compound & case & functional & remark & result \\
\hline
otherwise H-covered Si(110) & band of the scissor of SbH2 bonded to Si (one mode per cell) at the reacting site after the step SbH3(g) → SbH2* + H* (at two bonded surface atoms (bare Si and bare Si)), 1.3 nm² cell & PBEsol & not checked against measurements; the product may have lower forms; rough, from few k-points & sum of the two in-plane components of the infrared intensity per cell 54 km/mol \\
low-cristobalite SiO2(101) (NH2 coverage: 4.9 nm⁻²) & band of the symmetric N-H stretch of weakly hydrogen-bonded NH2 bonded to Si (the lower in wavenumber of 2 such; 4 modes per cell), 1.6 nm² surface cell & r2SCAN+rVV10 & not checked against measurements; one of several forms of this termination & integrated IR absorption intensity per cell, polarised along the surface normal 18 km/mol \\
β-Si3N4(0001) surface terminated with 6.0 NH2 and 6.0 NH per nm² & band of the rock of NH2 bonded to Si (5 modes per cell) at the reacting site before the step N-H* + Hf(NEtMe)4 → N-Hf(NEtMe)3* + HNEtMe, 1.5 nm² surface cell & r2SCAN+rVV10 & not checked against measurements & integrated IR absorption intensity per cell, polarised along the surface normal 7.8 km/mol \\
OH-covered monoclinic HfO2(-111) (2.3 terminal OH nm⁻², 2.3 bridging OH nm⁻²) & band of the bend of OH bonded to two Hf (the lower in wavenumber of 2 such; 2 modes per cell) at the reacting site before the step O-H* + WF6 → O-WF5* + HF, 1.3 nm² surface cell & r2SCAN+rVV10 & not checked against measurements & integrated IR absorption intensity per cell, polarised along the surface normal 58 km/mol \\
ZnS(110) (B3 structure) with a partially dissociated H2S layer (1:1 with surface Zn, one-third present as SH + H) & band of the scissor of SH2 bonded to Zn (4 modes per cell), 1.2 nm² surface cell & PBEsol & not checked against measurements; rough, from few k-points & sum of the two in-plane components of the infrared intensity per cell 380 km/mol \\
a-Al2O3 (7.2 OH/nm²) & band of the O-H stretch of OH bonded to two Al (the 2nd highest in wavenumber of 3 such; one mode per cell), 1.1 nm² surface cell & rev-vdW-DF2 & not checked against measurements; one small patch, and a learned potential made the glass & integrated IR absorption intensity per cell, polarised along the surface normal 38 km/mol \\
hydrogen-terminated Si-face 4H-SiC(0001) surface (one H on each surface Si) & band of the rock of CH3 bonded to Si (the 2nd highest in wavenumber of 3 such; 2 modes per cell) at the reacting site after the step Si-H* + SiMe3(NMe2) → Si-SiMe3* + HNMe2, 1.0 nm² surface cell & PBEsol & not checked against measurements; the product may have lower forms & integrated IR absorption intensity per cell, polarised along the surface normal 0.0 km/mol \\
AlN(10-10), with one NH2 on each top Al and one H on each top N & band of the scissor of NH2 bonded to Al (6 modes per cell) at the reacting site before the step N-H* + MoO2Cl2 → N-MoO2Cl* + HCl, 0.9 nm² cell & PBEsol & not checked against measurements; rough, from few k-points & sum of the two in-plane components of the infrared intensity per cell 11 km/mol \\
Ge(100)-(2×1) with 0.5 ML OH and 0.5 ML H (one of each on every dimer, OH all on one side of the row) & band of the antisymmetric deformation of CH3 bonded to C (mixed with the scissor of CH2 bonded to C and N; 6 modes per cell) at the reacting site after the step O-H* + Hf(NEtMe)4 → O-Hf(NEtMe)3* + HNEtMe, 1.3 nm² surface cell & PBEsol & not checked against measurements; the product may have lower forms & integrated IR absorption intensity per cell, polarised along the surface normal 12 km/mol \\